r2SCAN+rVV10 run on a single Mo adatom at an A step (with a square microfacet) of Os(0001) finished: energy at the step's foot relative to the terrace = -1.517 eV
GGA-PBEsol run on a single Pt adatom at a close-packed step of Au(100) (remark: the adatom is metastable, as it's lower once it enters or rearranges the surface) finished: energy at the step's foot relative to the terrace = -0.263 eV